DFT results

compound  space group  theory  mean interatomic distance between germanium and its 8 nearest neighbouring atoms [Å]
orthorhombic Zr$_{2}$Pt$_{2}$SiGe$_{3}$  Pmm2  LDA  2.711